Calculated properties

SrAl2Te4 [I422] was studied in r2SCAN+rVV10 and r2SCAN, where its Raman shift of the strongest line equals 149 1/cm, its Raman peak area percent (strongest line) equals 54, its scattering efficiency of the strongest Raman line equals 4900 ×10⁻⁹ per cm per sr, its combined scattering efficiency of all Raman-active modes equals 9100 ×10⁻⁹ per cm per sr and its average electronic dielectric constant equals 6.60.